Task: estimate the r²SCAN+rVV10 result for podlesnoite (BaCa₂(CO₃)₂F₂).
Answer: bulk modulus 70 GPa